Simulation summary

Ag2Te3Mo3O16 [C2], neutral O vacancy (site 6 of 8), 24-atom cell; LAK; calculated gap between filled and empty levels: 1.023 eV
tetragonal NiK3O2 [P4_2/mnm], neutral interstitial O (O_i), 24-atom supercell; PBE0; calculated gap between filled and empty levels: 1.874 eV; net spin moment of the cell: 6 μB; largest spin moment on one atom: 1.513 μB